formula, case, theory, remark, result
clean TiN(100) surface, "ordered monolayer of the sulfonic acid C18H38O3S (R-SO3H → RSO3* + ½ H2, R = octadecyl), 3.74 molecules per square nanometre, with 1 in the computational cell", BEEF-vdW on rev-vdW-DF2 geometries, not checked against measurements, "ΔE_rxn per molecule (vs uncoated surface + gas, negative if favourable) -3.06 eV; WF of the uncoated surface 3.15 eV"
bare TiC(100), "ordered monolayer of the phosphonic acid C12H27O3P (R-PO(OH)2 → RPO3H* + ½ H2, R = dodecyl), 3.57 molecules per nm², 1 per cell", rev-vdW-DF2, not checked against measurements, "ΔE_rxn per molecule (vs uncoated surface + gas, negative if favourable) -2.73 eV; energy change per unit area on reaction of the gas with the uncoated surface (negative if energy is released) -9.8 eV/nm²; WF of the uncoated surface 4.72 eV"
"bare tetragonal SrTiO3(001), SrO-ended", "ordered monolayer of the amine C6H7N (R-NH2 → RNH2*, R = phenyl), 2.2 molecules per square nanometre, with 2 in the computational cell", rev-vdW-DF2, "not checked against measurements; protons moved, so the layer isn't quite the equation's product", "ΔE_rxn per molecule (vs uncoated surface + gas, negative if favourable) -1.17 eV; energy change per unit area on reaction of the gas with the uncoated surface (negative if energy is released) -2.6 eV/nm²"
clean GaN(10-10) surface, "ordered monolayer of the sulfonic acid C12H26O3S (R-SO3H → RSO3* + H*, R = dodecyl, H* on a surface anion), 4.06 molecules per square nanometre, with 2 in the computational cell", r2SCAN+rVV10 on rev-vdW-DF2 geometries, not checked against measurements, "ΔE_rxn per molecule (vs uncoated surface + gas, negative if favourable) -4.70 eV"
clean AlN(10-10) surface, "ordered monolayer of the carboxylic acid C8H8O2 (R-COOH → RCOO* + H*, R = benzyl, H* on a surface anion), 4.32 molecules per square nanometre, with 2 in the computational cell", optB88-vdW on rev-vdW-DF2 geometries, not checked against measurements, "ΔE_rxn per molecule (vs uncoated surface + gas, negative if favourable) -4.65 eV"
"hydroxylated rutile SnO2(110), with 4.7 terminal OH and 4.7 bridging OH per nm²", "ordered monolayer of the silanetriol C4H12O3Si (O-H* + R-Si(OH)3 → O-Si(OH)2R* + H2O, R = butyl), 3.11 molecules per square nanometre, with 2 in the computational cell", optB88-vdW on rev-vdW-DF2 geometries, not checked against measurements; sensitive to the slab's thickness; the silanes aren't cross-linked; includes a rearrangement of the surface, "ΔE_rxn per molecule (vs uncoated surface + gas, negative if favourable) -0.97 eV"
clean rhodium (111) surface, "ordered monolayer of the carboxylic acid C12H25NO2 (R-COOH → RCOO* + ½ H2, R = 11-aminoundecyl), 5.36 molecules per square nanometre, with 1 in the computational cell", BEEF-vdW on rev-vdW-DF2 geometries, not checked against measurements, "ΔE_rxn per molecule (vs uncoated surface + gas, negative if favourable) -1.40 eV; WF of the uncoated surface 5.36 eV"
clean RuO2(110) surface, "ordered monolayer of the amine C4H11N (R-NH2 → RNH2*, R = butyl), 5.1 molecules per square nanometre, with 2 in the computational cell", r2SCAN+rVV10 on rev-vdW-DF2 geometries, "not checked against measurements; r2SCAN+rVV10's magnetism here may be an artefact; without spin, though the layer may be magnetic", "ΔE_rxn per molecule (vs uncoated surface + gas, negative if favourable) -1.81 eV"
bare Pd(111), "ordered monolayer of the phosphonic acid C10H6F17O3P (R-PO(OH)2 → RPO3H* + ½ H2, R = 1H,1H,2H,2H-perfluorodecyl), 3.05 molecules per nm², 1 per cell", optB88-vdW on rev-vdW-DF2 geometries, not checked against measurements; r2SCAN+rVV10's magnetism here may be an artefact, "ΔE_rxn per molecule (vs uncoated surface + gas, negative if favourable) -2.23 eV"
"bare CoSi2(111), ending in a Si-Co-Si trilayer", "ordered monolayer of the thiol C10H5F17S (R-SH → RS* + ½ H2, R = 1H,1H,2H,2H-perfluorodecyl), 3.28 molecules per square nanometre, with 2 in the computational cell", r2SCAN+rVV10 on rev-vdW-DF2 geometries, not checked against measurements, "ΔE_rxn per molecule (vs uncoated surface + gas, negative if favourable) -2.34 eV; WF of the uncoated surface 5.34 eV"
bare (1-102) surface of α-Al2O3, "ordered monolayer of the sulfonic acid C4H10O3S (R-SO3H → RSO3* + H*, R = butyl, H* on a surface anion), 4.11 molecules per square nanometre, with 1 in the computational cell", r2SCAN+rVV10 on rev-vdW-DF2 geometries, not checked against measurements, "ΔE_rxn per molecule (vs uncoated surface + gas, negative if favourable) -3.98 eV"
clean copper (110) surface, "ordered monolayer of the phosphonic acid C12H27O3P (R-PO(OH)2 → RPO3H* + ½ H2, R = dodecyl), 3.72 molecules per square nanometre, with 1 in the computational cell", BEEF-vdW on rev-vdW-DF2 geometries, not checked against measurements; a thicker slab binds a little more weakly, "ΔE_rxn per molecule (vs uncoated surface + gas, negative if favourable) -2.12 eV"
clean gold (111) surface, "ordered monolayer of the alkyne C6H10 (R-C≡CH → RCC* + ½ H2, R = butyl), 4.58 molecules per square nanometre, with 1 in the computational cell", optB88-vdW on rev-vdW-DF2 geometries, not checked against measurements; without the herringbone reconstruction, "ΔE_rxn per molecule (vs uncoated surface + gas, negative if favourable) -0.14 eV"
bare Ru(0001), "ordered monolayer of the thiol C6HF5S (R-SH → RS* + ½ H2, R = pentafluorophenyl), 3.17 molecules per nm², 2 per cell", optB88-vdW on rev-vdW-DF2 geometries, "not checked against measurements; a ring has leant over, and binds through its carbons", "ΔE_rxn per molecule (vs uncoated surface + gas, negative if favourable) -2.61 eV"
clean aluminum (111) surface, "ordered monolayer of the thiol C8H18S (R-SH → RS* + ½ H2, R = octyl), 4.84 molecules per square nanometre, with 1 in the computational cell", BEEF-vdW on rev-vdW-DF2 geometries, not checked against measurements; a thicker slab binds a little more weakly, "ΔE_rxn per molecule (vs uncoated surface + gas, negative if favourable) -1.39 eV"
clean RuAl(110) surface, "ordered monolayer of the phosphonic acid C6H2F5O3P (R-PO(OH)2 → RPO3H* + ½ H2, R = pentafluorophenyl), 2.66 molecules per square nanometre, with 1 in the computational cell", BEEF-vdW on rev-vdW-DF2 geometries, not checked against measurements; r2SCAN+rVV10's magnetism here may be an artefact, "ΔE_rxn per molecule (vs uncoated surface + gas, negative if favourable) -1.73 eV; WF of the uncoated surface 4.91 eV"
clean platinum (111) surface, "ordered monolayer of the phosphonic acid C8H19O3P (R-PO(OH)2 → RPO3* + H2, R = octyl), 3.75 molecules per square nanometre, with 1 in the computational cell", r2SCAN+rVV10 on rev-vdW-DF2 geometries, not checked against measurements, "ΔE_rxn per molecule (vs uncoated surface + gas, negative if favourable) -0.59 eV; WF of the uncoated surface 5.84 eV"
clean tungsten (110) surface, "ordered monolayer of the phosphonic acid C18H39O3P (R-PO(OH)2 → RPO3H* + ½ H2, R = octadecyl), 4.72 molecules per square nanometre, with 1 in the computational cell", rev-vdW-DF2, not checked against measurements, "ΔE_rxn per molecule (vs uncoated surface + gas, negative if favourable) -4.30 eV; energy change per unit area on reaction of the gas with the uncoated surface (negative if energy is released) -20.3 eV/nm²; WF of the uncoated surface 5.07 eV"
bare anatase TiO2(101), "ordered monolayer of the thiol C7H8S (R-SH → RS* + H*, R = benzyl, H* on a surface anion), 5.17 molecules per nm², 2 per cell", r2SCAN+rVV10 on rev-vdW-DF2 geometries, "not checked against measurements; protons moved, so the layer isn't quite the equation's product", "ΔE_rxn per molecule (vs uncoated surface + gas, negative if favourable) -1.10 eV"
clean nickel (111) surface, "ordered monolayer of the phosphonic acid C6H7O3P (R-PO(OH)2 → RPO3H* + ½ H2, R = phenyl), 3.85 molecules per square nanometre, with 2 in the computational cell", r2SCAN+rVV10 on rev-vdW-DF2 geometries, not checked against measurements, "ΔE_rxn per molecule (vs uncoated surface + gas, negative if favourable) -2.33 eV; WF of the uncoated surface 5.01 eV"
α-quartz SiO2(0001) with 9.7 geminal silanols per nm², "ordered monolayer of the aminosilane C15H36N2Si (O-H* + R-SiMe2(NMe2) → O-SiMe2R* + HNMe2, R = 11-aminoundecyl), 2.44 molecules per nm², 2 per cell", BEEF-vdW on rev-vdW-DF2 geometries, not checked against measurements, "ΔE_rxn per molecule (vs uncoated surface + gas, negative if favourable) -1.18 eV"
"Si(111), with one H on each top Si atom", "ordered monolayer of the alkene C8H3F5 (Si-H* + R-CH=CH2 → Si-CH2CH2R*, R = pentafluorophenyl), 3.13 molecules per nm², 2 per cell", optB88-vdW on rev-vdW-DF2 geometries, not checked against measurements, "ΔE_rxn per molecule (vs uncoated surface + gas, negative if favourable) -1.86 eV"
clean hexagonal La2O3(0001), "ordered monolayer of the sulfonic acid C4H10O3S (R-SO3H → RSO3* + H*, R = butyl, H* on a surface anion), 3.74 molecules per square nanometre, with 2 in the computational cell", BEEF-vdW on rev-vdW-DF2 geometries, not checked against measurements; includes a rearrangement of the surface, "ΔE_rxn per molecule (vs uncoated surface + gas, negative if favourable) -2.50 eV"
clean silver (111) surface, "ordered monolayer of the carboxylic acid C7HF5O2 (R-COOH → RCOO* + ½ H2, R = pentafluorophenyl), 2.78 molecules per square nanometre, with 1 in the computational cell", BEEF-vdW on rev-vdW-DF2 geometries, not checked against measurements, "ΔE_rxn per molecule (vs uncoated surface + gas, negative if favourable) -0.44 eV; WF of the uncoated surface 4.65 eV"
bare Ti(0001), "ordered monolayer of the thiol C6H6S (R-SH → RS* + ½ H2, R = phenyl), 3.85 molecules per nm², 2 per cell", optB88-vdW on rev-vdW-DF2 geometries, "not checked against measurements; r2SCAN+rVV10's magnetism here may be an artefact; a ring has leant over, and binds through its carbons; a packing with broken molecules is lower, so the layer may not last; without spin, though the layer may be magnetic", "ΔE_rxn per molecule (vs uncoated surface + gas, negative if favourable) -4.06 eV"
"bare WC(0001), ending in W", "ordered monolayer of the amine C18H39N (R-NH2 → RNH2*, R = octadecyl), 3.9 molecules per square nanometre, with 2 in the computational cell", rev-vdW-DF2, not checked against measurements, "ΔE_rxn per molecule (vs uncoated surface + gas, negative if favourable) -2.62 eV; energy change per unit area on reaction of the gas with the uncoated surface (negative if energy is released) -10.2 eV/nm²; WF of the uncoated surface 5.18 eV"
"ZrO2(001) (monoclinic, clean surface)", "ordered monolayer of the sulfonic acid C18H38O3S (R-SO3H → RSO3* + H*, R = octadecyl, H* on a surface anion), 2.48 molecules per square nanometre, with 2 in the computational cell", r2SCAN+rVV10 on rev-vdW-DF2 geometries, not checked against measurements; the surface may rebuild to a lower form; includes a rearrangement of the surface, "ΔE_rxn per molecule (vs uncoated surface + gas, negative if favourable) -4.45 eV"
"4H-SiC(0001), with one OH on each top Si atom", "ordered monolayer of the aminosilane C6H17NSi (O-H* + R-SiMe2(NMe2) → O-SiMe2R* + HNMe2, R = ethyl), 2.44 molecules per nm², 1 per cell", r2SCAN+rVV10 on rev-vdW-DF2 geometries, not checked against measurements; on the hexagonally stacked one of this polytype's two terraces, "ΔE_rxn per molecule (vs uncoated surface + gas, negative if favourable) -0.32 eV"
clean tantalum (110) surface, "ordered monolayer of the phosphonic acid C6H6F9O3P (R-PO(OH)2 → RPO3H* + ½ H2, R = 1H,1H,2H,2H-perfluorohexyl), 2.61 molecules per square nanometre, with 1 in the computational cell", r2SCAN+rVV10 on rev-vdW-DF2 geometries, not checked against measurements, "ΔE_rxn per molecule (vs uncoated surface + gas, negative if favourable) -3.84 eV; WF of the uncoated surface 5.02 eV"
bare Re(0001), "ordered monolayer of the thiol C4H10S (R-SH → RS* + ½ H2, R = butyl), 3.81 molecules per nm², 1 per cell", r2SCAN+rVV10 on rev-vdW-DF2 geometries, not checked against measurements, "ΔE_rxn per molecule (vs uncoated surface + gas, negative if favourable) -2.47 eV; WF of the uncoated surface 5.18 eV"
bare MgO(100), "ordered monolayer of the carboxylic acid C9H18O2 (R-COOH → RCOO* + H*, R = octyl, H* on a surface anion), 3.25 molecules per nm², 2 per cell", rev-vdW-DF2, not checked against measurements, "ΔE_rxn per molecule (vs uncoated surface + gas, negative if favourable) -1.94 eV; energy change per unit area on reaction of the gas with the uncoated surface (negative if energy is released) -6.3 eV/nm²"
uncovered (110) surface of GeO2 with the rutile structure, "ordered monolayer of the phosphonic acid C4H11O3P (R-PO(OH)2 → RPO3H* + H*, R = butyl, H* on a surface anion), 3.74 molecules per square nanometre, with 2 in the computational cell", rev-vdW-DF2, "not checked against measurements; sensitive to the slab's thickness; a proton has passed between the heads, so the equation gives their average form", "ΔE_rxn per molecule (vs uncoated surface + gas, negative if favourable) -2.78 eV; energy change per unit area on reaction of the gas with the uncoated surface (negative if energy is released) -10.4 eV/nm²"